## NbN (space group P-6m2), dissolved Ni, rich limits set by the pure elements or spontaneous vacancies, ignoring other compounds
RPBE on r2SCAN geometries results
remark: the same calculation in r2SCAN missed its lab check
equilibrium Ea for Nb-vacancy-assisted diffusion from the ground-state site, Nb-rich: 5.07 eV
Nb-rich equilibrium activation enthalpy of diffusion via V_N, with its most stable site as the zero of energy: 4.83 eV
N-rich equilibrium activation enthalpy of diffusion via V_Nb, with its most stable site as the zero of energy: 3.16 eV
equilibrium Ea for N-vacancy-assisted diffusion from the ground-state site, N-rich: 10.56 eV